Calculated properties

Calculations on tetrakis(dimethylamido)hafnium adsorbed on a full inhibitor layer of pinacolborane (bound by HBpin + H* → BC6H12O2* + H2; 1.7 per nm²) on amorphous Si3N4 with 4.3 NH2 and 4.3 NH per nm² (1.16 nm² cell) with ωB97M-V//r2SCAN+rVV10 (remark: not checked against measurements; one patch of a glass that a learned potential made; the slab has a lower form) yield an adsorption energy for molecular (undissociated) adsorption, negative if favorable of -0.99 eV.
With r2SCAN+rVV10, we obtain for tricarbonyl(trimethylenemethane)ruthenium adsorbed on a full inhibitor layer of octylphosphonic acid (bound by OctPO3H2 → PC8H18O3* + ½ H2; 5.7 per nm²), less one molecule per cell, on Ru (0001), bare (A = 1.57 nm² per cell) (remark: not checked against measurements; the reference layer relaxed to a lower form) an adsorption energy for molecular (undissociated) adsorption, negative if favorable of -0.58 eV.
With r2SCAN+rVV10, we obtain for tetrakis(dimethylamido)hafnium adsorbed on a full inhibitor layer of benzoic acid (bound by PhCOOH + OH* → C7H5O2* + H2O; 5.0 per nm²) on amorphous HfO2 with 6.7 OH/nm² (A = 1.19 nm² per cell) (remark: not checked against measurements; one patch of a glass that a learned potential made) an adsorption energy for molecular (undissociated) adsorption, negative if favorable of -0.74 eV.
Calculations on WCl5 adsorbed on Mo (110), bare (A = 1.12 nm² per cell) with r2SCAN+rVV10 yield an adsorption energy for molecular (undissociated) adsorption, negative if favorable of -6.05 eV.
Calculations on tricarbonyl(cycloheptatriene)molybdenum adsorbed on clean c-TaN(100), distorted (A = 1.54 nm² per cell) with optB88-vdW//r2SCAN+rVV10 (remark: not checked against measurements; a structure isn't fully relaxed; its electronic state is in doubt; the adsorbed molecule has a nearly broken bond; the ideal slab's distortion is peculiar to this cell) yield an adsorption energy for molecular (undissociated) adsorption, negative if favorable of -3.39 eV.
With r2SCAN+rVV10, we obtain for (tert-butylimido)tris(dimethylamido)tantalum adsorbed on a full inhibitor layer of aniline (bound by aniline → C6H6N* + ½ H2; 2.7 per nm²), less one molecule per cell, on W (110), bare (A = 1.48 nm² per cell) (remark: not checked against measurements; its electronic state is in doubt) an adsorption energy for molecular (undissociated) adsorption, negative if favorable of -1.20 eV.
Calculations on MoO2Cl2 adsorbed on clean NiSi(010) (Pnma setting, b the shortest axis) (A = 1.13 nm² per cell) with RPBE//r2SCAN+rVV10 (remark: not checked against measurements; a structure isn't fully relaxed; includes a rearrangement of the surface; the adsorbed molecule has a nearly broken bond; the slab has a lower form) yield an adsorption energy for molecular (undissociated) adsorption, negative if favorable of -1.71 eV.
With optB88-vdW//r2SCAN+rVV10, we obtain for tetrakis(tert-butoxo)hafnium adsorbed on clean TiN(100) surface (A = 1.78 nm² per cell) (remark: not checked against measurements) an adsorption energy for molecular (undissociated) adsorption, negative if favorable of -3.46 eV.
With HSE06-D3(BJ)//r2SCAN+rVV10, we obtain for tricarbonyl(trimethylenemethane)ruthenium adsorbed on a full inhibitor layer of benzoic acid (bound by PhCOOH + OH* → C7H5O2* + H2O; 3.4 per nm²) on amorphous SiO2 with 4.1 OH/nm² (A = 1.45 nm² per cell) (remark: not checked against measurements; one patch of a glass that a learned potential made; the slab has a lower form) an adsorption energy for molecular (undissociated) adsorption, negative if favorable of -0.56 eV.
Calculations on isopropoxodimethylaluminium adsorbed on model Ru native oxide: disordered RuO2 overlayer on Ru(0001), 3.8 OH per nm² (A = 1.57 nm² per cell) with r2SCAN+rVV10 (remark: not checked against measurements; a lower, reacted state exists; one patch of a glass that a learned potential made; the adsorbed molecule has a nearly broken bond; the reference surface relaxed to a lower form) yield an adsorption energy for molecular (undissociated) adsorption, negative if favorable of -2.98 eV.
Calculations on Mo(CO)6 adsorbed on Cu(100) with a c(2×2) Cl overlayer at half-monolayer coverage in fourfold hollows (A = 1.01 nm² per cell) with RPBE//r2SCAN+rVV10 (remark: not checked against measurements) yield an adsorption energy for molecular (undissociated) adsorption, negative if favorable of 0.26 eV.
With rev-vdW-DF2//r2SCAN+rVV10, we obtain for tetrakis(dimethylamido)molybdenum adsorbed on a full inhibitor layer of acetic acid (bound by AcOH + OH* → C2H3O2* + H2O; 5.4 per nm²) on amorphous Al2O3 with 7.2 OH per nm² (1.11 nm² cell) (remark: not checked against measurements; one patch of a glass that a learned potential made; the reference layer relaxed to a lower form; the slab has a lower form) an adsorption energy for molecular (undissociated) adsorption, negative if favorable of -0.53 eV.